First-principles data

Q: What does DFT-HSE06 give for Pb₂CuO₂F₂ (I4/mmm) (in the unit cell of Ba₂CuO₂F₂)?
A: The density of states within about 0.2 eV of the Fermi energy is 0.101 states/eV per atom.

Task: estimate the r2SCAN+SOC result for HgSnSe (Cmme).
Answer: density of states within about 0.2 eV of the Fermi energy 0.126 states/eV per atom

Q: What does TPSS give for ZrIn₂Ga (I4/mmm) (under 1 GPa)?
A: The density of states within about 0.2 eV of the Fermi energy is 0.300 states/eV per atom and the average v_F is 7.246 10⁵ m/s.

Task: estimate the WC result for MgLaAg2Hg2 (P-3m1).
Answer: density of states within about 0.2 eV of the Fermi energy 0.646 states/eV per atom

Task: estimate the DFT-r2SCAN result for MgY₂Al (Fm-3m).
Answer: density of states within about 0.2 eV of the Fermi energy 0.531 states/eV per atom, average v_F 4.023 10⁵ m/s, unscreened plasma energy averaged over polarisation directions 3.058 eV and orientation-averaged ρλ product 21.74 10⁻¹⁶ Ω m²

Task: estimate the DFT-PBEsol result for RuCuBi₂O₆ (R3) (remark: not the ground state; doubtful: the cell's symmetry or starting geometry may have kept it from a lower structure).
Answer: density of states within about 0.2 eV of the Fermi energy 0.604 states/eV per atom, spin polarization near the Fermi level -14.44 % and highest spin magnetic moment among all atomic sites 0.645 μ_B

Task: estimate the DFT-HSE06 result for V₂Mn (I4/mmm) (-1% (110) biaxial strain).
Answer: density of states within about 0.2 eV of the Fermi energy 0.367 states/eV per atom, average v_F 5.852 10⁵ m/s, total energy per atom referenced to zero strain 3.224 meV/atom and mean biaxial stress (tension positive) -4.349 GPa

Q: What does DFT (LDA) give for ScNi₄Zn (F-43m)?
A: The density of states within about 0.2 eV of the Fermi energy is 0.656 states/eV per atom.

Task: estimate the DFT-PBEsol result for MgCu₂VTe₄ (I-42m) (in the unit cell of MgCu₂SnTe₄).
Answer: density of states within about 0.2 eV of the Fermi energy 0.475 states/eV per atom, spin polarization near the Fermi level 95.97 % and highest spin magnetic moment among all atomic sites 1.384 μ_B

Task: estimate the DFT-PBEsol result for TaMo₅ (P-3m1).
Answer: density of states within about 0.2 eV of the Fermi energy 0.532 states/eV per atom, Hill shear modulus 117.6 GPa, E_VRH 307.8 GPa, C11 415.6 GPa, C12 186.3 GPa and C13 201.7 GPa

Q: What does vdW-DF-cx give for La₂Pd₂SnAs (P-6m2) (under 2 GPa)?
A: The density of states within about 0.2 eV of the Fermi energy is 0.549 states/eV per atom.

Task: estimate the BEEF-vdW result for In₂AgZn (Pm).
Answer: density of states within about 0.2 eV of the Fermi energy 0.379 states/eV per atom

Q: What does DFT-PBEsol give for MnRh₂Ga (Fm-3m) ([001] axis strained by +1.5%, remaining dimensions unchanged)?
A: The density of states within about 0.2 eV of the Fermi energy is 0.641 states/eV per atom, the average v_F is 2.174 10⁵ m/s, the spin polarization near the Fermi level is 85.81 %, the highest spin magnetic moment among all atomic sites is 3.437 μ_B, the total energy per atom referenced to zero strain is 2.853 meV/atom and the stress along the uniaxial loading direction (positive for tension) is 4.334 GPa.

Task: estimate the SCAN result for Hf2ZnCd (P4/mmm) (on the lattice of Hf2ZnIn).
Answer: density of states within about 0.2 eV of the Fermi energy 0.864 states/eV per atom and average v_F 4.061 10⁵ m/s

Q: What does DFT (LDA) give for ReRh₂ (Cmcm)?
A: The density of states within about 0.2 eV of the Fermi energy is 0.623 states/eV per atom.

Task: estimate the DFT-HSE06 result for CaIn₂SiGe (C2/m).
Answer: density of states within about 0.2 eV of the Fermi energy 0.080 states/eV per atom

Q: What does DFT-r2SCAN give for CaIrRhO6 (P312)?
A: The density of states within about 0.2 eV of the Fermi energy is 0.631 states/eV per atom, the spin polarization near the Fermi level is 62.97 % and the highest spin magnetic moment among all atomic sites is 0.849 μ_B.

Task: estimate the DFT-PBEsol result for MgZrCu (P4/nmm).
Answer: density of states within about 0.2 eV of the Fermi energy 0.458 states/eV per atom, Hill shear modulus 42.28 GPa, E_VRH 106.1 GPa, C11 116.0 GPa, C12 52.10 GPa and C13 52.27 GPa

Q: What does TM give for Ti₂AgAl₃ (Cmmm) (-0.75% (010) biaxial strain)?
A: The density of states within about 0.2 eV of the Fermi energy is 0.478 states/eV per atom, the total energy per atom referenced to zero strain is 1.409 meV/atom and the mean biaxial stress (tension positive) is -1.697 GPa.

Q: What does DFT (LDA) give for Sc6SiGeC2 (Fm-3m) (-1.6% biaxial strain in the (001) plane)?
A: The density of states within about 0.2 eV of the Fermi energy is 0.461 states/eV per atom.

Q: What does DFT-PBEsol give for ZnCd3O4 (Pmmm)?
A: The density of states within about 0.2 eV of the Fermi energy is 0.117 states/eV per atom.

Q: What does DFT (LDA) give for In₄NSb₃ (P3m1)?
A: The density of states within about 0.2 eV of the Fermi energy is 0.217 states/eV per atom.

Task: estimate the SOGGA result for ordered Si₀.₅Ge₀.₁₂₅Sn₀.₃₇₅ (P2).
Answer: density of states within about 0.2 eV of the Fermi energy 0.048 states/eV per atom

Task: estimate the OFR2 result for NbMo5Ir2 (P-4m2).
Answer: density of states within about 0.2 eV of the Fermi energy 1.134 states/eV per atom